Computed values

Nb$_{5}$V$_{2}$ in R$\bar{3}$m, rhombohedral by TM → volume 16.6 Å³ per atom